DFT results

HSE06 hybrid DFT run on baddeleyite-type hafnium(IV) oxide, pair made of Lu on the Hf site and Nb on the Hf site, charge -1, spin 1/2, about C1 symmetry, nucleus: Hf with 7 O at 2.01 to 2.27 Å, 3.4 Å from the atom with the most spin finished: atomic spin population (Voronoi partitioning) = 0.006 electrons, Nd↑ − Nd↓ in the atom's PAW sphere = 0.005 electrons